Ir4Co, (0001) film, about 11 Å thick ({111} on the underlying cubic axes); GGA-PBEsol; net spin moment: 0.33 μB/atom